First-principles data

When Ba4NBr4F (I222) is calculated with HSE06 under pressure (with r2SCAN+rVV10's cells and pressures), the least direct HSE06 gap's slope with the logarithm of the volume is 3.33 eV.
When defect chalcopyrite CdGa2Se4 (I-4) is calculated with HSE06 under pressure (with r2SCAN+rVV10's cells and pressures), the least direct HSE06 gap's slope with the logarithm of the volume is -1.93 eV.
When CsCuZrSe3 (Cmcm) is calculated with HSE06 under pressure (with r2SCAN+rVV10's cells and pressures), the least direct HSE06 gap's slope with the logarithm of the volume is 1.11 eV.
We ran HSE06 under pressure (with r2SCAN's cells and pressures) on HgPtF4 (I4/mcm) and found that its least direct HSE06 gap's slope with the logarithm of the volume is -5.30 eV.